## a-InGaZnO4 obtained at a quenching rate of 270 K ps⁻¹, Zn atom (bonded to 4 O; 2.97 Å from the defect) at interstitial H (charge -1; as a hydroxyl; nearest metals Zn at 2.5 Å, Ga at 2.8 Å, In at 2.9 Å, Zn at 3.0 Å and Ga at 3.1 Å)
HSE06 on r2SCAN geometries results
remark: such values missed their lab check; a learned potential made the glass; metals trap two of the electrons, and in HSE06 such forms are almost never as stable as charge +1; includes a lasting rearrangement of the glass
quadrupole coupling C_Q of ⁶⁷Zn: 22.3 MHz

## lone hafnium atom on a free-standing one-layer 1T-PtS2 membrane with two S vacancies, one in each face and as near each other as possible
rev-vdW-DF2 on r2SCAN+rVV10 geometries results
remark: not checked against measurements; may not be converged; the empty opening is metastable; leaving the opening costs more; a lower state that displaces an atom of the sheet isn't counted; a site away from the opening is lower
barrier to pass through the sheet from its deepest site: 0.55 eV

## product complex of the gas-phase protolysis MoCp(CO)2(NO) + N2H4 → Mo(NH2NH)(CO)2(NO) + CpH, singlet state
PBE0-D3(BJ)//ωB97X-D3(BJ) results
remark: not checked against measurements
enthalpy at 298 K relative to the separated reactants: 82.3 kJ/mol

## (0001)-oriented crystalline SiO2 (α-quartz) with 9.7 geminal surface hydroxyls per nm², Sn atom (in C8H26N4Sn; bonded to 4 N, and to O of the surface) of reacted Sn(NMe2)4 (turned into C8H26N4Sn (with H2 from the slab, on O)), θ = 0.70 nm⁻²
r2SCAN ΔSCF on r2SCAN+rVV10 geometries results
remark: not checked against measurements; other products may be lower
core-level Sn 3d5/2 binding-energy shift (relative to Sn bonded to 4 N in gaseous Sn(NMe2)4): 1.50 eV
initial-state part of the Sn 3d5/2 shift (relative to Sn bonded to 4 N in gaseous Sn(NMe2)4): 2.09 eV
final-state (screening) part of the Sn 3d5/2 shift (relative to Sn bonded to 4 N in gaseous Sn(NMe2)4): -0.59 eV

## the gas-phase reaction AlMe3(CO) → AlMe3 + CO
ωB97M(2)//PBE0-D3(BJ) results
remark: this method missed its lab check
bond dissociation enthalpy at 298 K: 27.3 kJ/mol

## complex formation step NH3 + [Ru(NH3)5(H2O)]³⁺ ⇌ [Ru(NH3)6]³⁺ + H2O in aqueous medium
PBE0-D3(BJ)/SMD//B3LYP-D4 with 12 explicit outer waters results
remark: the same calculation in ωB97M-V/SMD missed its lab check; the method's mean absolute error on like measurements is 2.2 log units
log10 of the binding constant at 25 °C: 6.3

## the second transition state in the aqueous cleavage of the Si-O bond of Si(CH3)(OH)2-OSi(OH)3 (a cluster model of a low-k organosilicate) by H3PO4, 3 further explicit waters, etchant at 1 mol/L, associative path; at this point: Si-O breaks and H transfer
B3LYP-D4/C-PCM results
Si-O distance (bond to the leaving group): 1.874 Å
magnitude of the imaginary frequency: 382 cm-1

## Si0.5Ge0.5(100)-(2×1), with one H on each dimer atom, reaction Si2H6 → SiH2(SiH3)* + H* (opening one of the surface's Si-Ge bonds), 1.22 nm² cell, gas at 10 Pa
transition-state theory on r2SCAN+rVV10 results
remark: this method missed its lab check on sticking probabilities; one random arrangement of the alloy; with estimated vibrations
Arrhenius activation energy of the reaction from the adsorbed state (250 °C): 2.02 eV
log10 of the prefactor of the reaction from the adsorbed state in s⁻¹ (250 °C): 12.8
log10 of the rate constant of the reaction from the adsorbed state in s⁻¹ (250 °C): -6.6
log10 of the reverse rate constant in s⁻¹ (250 °C): -7.1
log10 of the reaction probability per collision (250 °C): -19.8

## gaseous Ni(NH2), name: amidonickel
ωB97M-V//ωB97X-D3(BJ) results
remark: not checked against measurements; the double hybrid and the other functionals disagree
adiabatic ionization energy: 7.58 eV

## Zn substituted at the W position in non-crystalline W2N, averaged over the different sites
r2SCAN results
remark: not checked against measurements; a learned potential made the glass; sites were chosen for an easy hop of the host's atom
binding energy to a neighbouring W vacancy (positive if they attract): 0.04 eV

## Rh(CO)3 on O-precovered Rh(111) (4.0 O/nm²), simulation cell of 1.01 nm² in the surface plane
rev-vdW-DF2 results
remark: this method missed its lab check on clean surfaces; the layer rearranges into a higher form than its reference, and a lower one may exist; the search may have missed a lower arrangement of the layer
formation energy (against Rh(s), CH4(g), H2O(g) and H2(g)): 3.90 eV
change in adsorption energy from the clean surface (positive if weaker): 0.53 eV

## CHCNCH* → CHNC* + CH* on Ir(111)
RPBE//rev-vdW-DF2 results
remark: not checked against measurements
reaction energy (each species adsorbed separately): 0.02 eV